DFT results

We ran r2SCAN meta-GGA on Mg₃Be₈Al₆GeSiN₁₆ (P3m1) and found that its magnetic moment is 0.00 Bohr magnetons per atom.
When the gallium osmium oxide GaOsO₄ (C2/m) is calculated with r2SCAN meta-GGA, the modulus of rigidity is 82 GPa and the elastic modulus (E) is 216 GPa.
When V16Cd8C11 (R-3m) is calculated with r2SCAN meta-GGA, the volumetric mass density is 7.09 g/cc, the decomposition energy (negative if stable) is 35 meV/atom, the E_coh per atom is 5.21 eV per atom and the electronic density of states at the Fermi level N(E_F) is 0.45 per eV per atom.
We ran r2SCAN meta-GGA on the (201) surface of HfZr2Si (P42/n) and found that its surface energy γ is 2.07 J/m².
When intermetallic Ca₂Ir₅Ga₂ (R3̄m) is calculated with r2SCAN meta-GGA, the volume per atom is 17.3 Å3/atom.
We ran DFT-LDA on intermetallic Ni₂IrPt₂ (R3̄m) (compare: mixture) and found that its volume in the local-density approximation is 12.88 Å3/atom, its energy of formation ΔE_f (DFT-LDA) is -0.014 eV per atom and its maximum local magnetic moment (LDA) is 0.00 μB.
We ran HSE06 with spin-orbit coupling where it matters, over all directions on Ga2Si2O7 (C2/c) (carriers: electrons) and found that its average electron effective mass is 0.41 m₀.
We ran r²SCAN+rVV10 on intermetallic Pt₂SnBi (Pmmn) and found that its E_form is -0.44 eV per atom.